Q: What does PBEsol give for CaScAs in I4/mmm?
A: The calculated band gap is 0.00 eV.

Q: What does r2SCAN give for Ga₁₄AlTiO₂₄ in P1?
A: The density is 5.67 g/cm³, the energy above competing phases is 19 meV/atom and the cohesive energy is 5.13 eV/atom.